Computed values

The (10-10) surface of FeAl6Ge2 (P-62m) (17.5 Å film) was studied in v2-sregTM, where its E_vac − EF equals 4.01 eV. The Cr(Fe)⁰ defect in CrFeGeRu (R3m, No. 160) (supercell size: 32 atoms) was studied in PBEsol, where its mean outward displacement of first-shell atoms from the defect site equals -0.015 Å and its maximum host-atom displacement Δr_max equals 0.053 Å.